DFT results

We ran r²SCAN+rVV10 on SrCaSn₂P₂ (space group P4mm) and found that its plasma frequency ω_p is 4.25 eV, its rms electron group velocity at E_F is 8.43 ×10⁵ m/s, its ρ·λ is 25.7 ×10⁻¹⁶ Ω m², its lowest plasma frequency ω_p is 1.90 eV, its maximum plasma frequency is 5.03 eV and its product of bulk resistivity and mean free path (ρ_0λ) along the optimal axis is 19.3 ×10⁻¹⁶ Ω m².

We ran r2SCAN on Sr₄Pd₃Pt (space group Pmm2) (remark: metallic, and in good metals electrons carry most of the heat) and found that its Pugh's ratio B/G is 2.09, its longitudinal sound velocity v_L is 3.35 km s⁻¹, its shear-wave speed c_s is 1.81 km s⁻¹, its average acoustic velocity is 2.02 km s⁻¹, its Debye temp. is 201 K and its minimum lattice thermal conductivity is 0.43 W/mK.